Simulation summary

DFT-PBEsol run on K2NaCuF6 [Fm-3m] (remark: not the ground state) finished: modulus of elasticity (Hill average) = 63.67 GPa, C11 = 100.2 GPa, C12 = 21.83 GPa, largest local magnetic moment (spin contribution) = 1.098 μ_B
hybrid DFT (HSE06) run on NiPdSi [P-62m] (remark: doubtful) finished: modulus of elasticity (Hill average) = 127.0 GPa